{"compound": "LaYCu2In6", "space_group": "Amm2", "method": "HISS+SOC", "density of states within about 0.4 eV of the Fermi energy [states/eV per atom]": 0.213, "energy of mixing ΔE_mix (reference states: LaCuIn₃ and YCuIn₃, both in space group I4mm) [meV atom⁻¹]": 3.584}
{"compound": "hexagonal YPdAs", "space_group": "P6₃mc", "method": "optB88-vdW", "atomic volume [Å³ per atom]": 20}